First-principles data

We ran r2SCAN+rVV10 on rescaled r2SCAN geometries on interstitial S (S_i) diffusion in cubic TiC (titanium carbide) in Fm-3m (resting state: S_C + kicked-out C) (remark: not checked against measurements; the lowest interstitial has a host atom off its site, which may take a high barrier to reach; in the undisturbed crystal it would dissolve less, bind to vacancies much more strongly and perhaps move faster; a lower path may have been missed; reaching this path from the most stable site may cost more) and found that its activation barrier for 3D migration neglecting zero-point vibrational energy is 5.63 eV and its energy barrier to diffusion in 3D with zero-point vibrational energy from r2SCAN is 5.62 eV.

We ran RPBE on rescaled r2SCAN geometries on interstitial F (F_i) diffusion in tetragonal Ta4N3 in I4/mmm (the diffusing fluorine pushes a host nitrogen atom off its site and takes its place along the way) (remark: not checked against measurements) and found that its activation barrier for 3D migration neglecting zero-point vibrational energy is 2.37 eV and its energy barrier to diffusion in 3D with zero-point vibrational energy from r2SCAN is 2.37 eV.

When P migration by the interstitial mechanism in IrSi in Pnma (at rest P takes a site of Si and pushes that atom out) is calculated with RPBE on rescaled r2SCAN geometries (remark: not checked against measurements; the lowest interstitial has a host atom off its site, which may take a high barrier to reach; in the undisturbed crystal it would dissolve less, bind to vacancies more strongly and perhaps move faster; one hop wasn't confirmed by a DFT saddle, so a barrier may be higher), the activation barrier for 3D migration neglecting zero-point vibrational energy is 1.50 eV and the energy barrier to diffusion in 3D with zero-point vibrational energy from r2SCAN is 1.49 eV.

When interstitial H (H_i) diffusion in cubic CoSi (cobalt monosilicide) in P213 is calculated with DFT-r2SCAN (remark: not checked against measurements; one hop wasn't confirmed by a DFT saddle, so a barrier may be higher), the activation barrier for 3D migration neglecting zero-point vibrational energy is 0.95 eV and the migration energy for three-dimensional diffusion including zero-point energy is 0.95 eV.

When Ar migration by the interstitial mechanism in PtAl2 in Fm-3m (at rest Ar takes a site of Pt and pushes that atom out) is calculated with DFT-r2SCAN (remark: not checked against measurements; the lowest interstitial has a host atom off its site, which may take a high barrier to reach; in the undisturbed crystal it would dissolve less, bind to vacancies much more strongly and perhaps move faster; reaching this path from the most stable site may cost more), the activation barrier for 3D migration neglecting zero-point vibrational energy is 1.78 eV.

We ran PBEsol on rescaled r2SCAN geometries on Br migration by the interstitial mechanism in TaN in P-6m2 (at rest Br takes a site of N and pushes that atom out) (remark: not checked against measurements; the small cell strains the interstitial, raising its energy; the small cell strains the saddle, raising its energy; a lower path may have been missed; reaching this path from the most stable site may cost more) and found that its activation barrier for 3D migration neglecting zero-point vibrational energy is 5.63 eV and its energy barrier to diffusion in 3D with zero-point vibrational energy from r2SCAN is 5.62 eV.

We ran RPBE on rescaled r2SCAN geometries on interstitial Cl (Cl_i) diffusion in cubic Ag (silver) in Fm-3m (remark: not checked against measurements) and found that its activation barrier for 3D migration neglecting zero-point vibrational energy is 0.19 eV and its energy barrier to diffusion in 3D with zero-point vibrational energy from r2SCAN is 0.18 eV.

We ran r2SCAN+rVV10 on rescaled r2SCAN geometries on interstitial O (O_i) diffusion in trigonal V2N (divanadium nitride) in P-31m (remark: not checked against measurements) and found that its activation barrier for 3D migration neglecting zero-point vibrational energy is 2.69 eV and its energy barrier to diffusion in 3D with zero-point vibrational energy from r2SCAN is 2.68 eV.